HSE06 hybrid DFT run on Hf-site Zn near the a-HfO2/a-InGaZn4O7 interface, 1.0 Å into the amorphous HfO2 from interface 2, at a site bonded to 7 O (remark: one site in one model; a metastable level; involves a charge at which the stack's own anions bond to each other; this method missed its lab check) finished: thermodynamic transition level ε(0/-1) relative to the valence band maximum of amorphous InGaZn4O7 = 2.26 eV, depth of the (0/-1) defect level below the conduction band edge of amorphous InGaZn4O7 = 0.21 eV, thermodynamic transition level ε(0/-1) relative to the valence band maximum of amorphous HfO2 = 2.25 eV, depth of the (0/-1) defect level below the conduction band edge of amorphous HfO2 = 3.30 eV
HISS run on O-site N near the a-Al2O3/a-InGaZn4O7 interface, 6.4 Å into the amorphous InGaZn4O7 from interface 1, at a site bonded to 1 Ga + 1 In + 2 Zn (remark: one site in one model; a metastable level in HSE06; includes a wider rearrangement of the stack; not converged with the cell's size; the same calculation in HSE06 missed its lab check) finished: thermodynamic transition level ε(+4/+3) relative to the valence band maximum of amorphous InGaZn4O7 = 1.66 eV, thermodynamic transition level ε(+3/+2) relative to the valence band maximum of amorphous InGaZn4O7 = 1.66 eV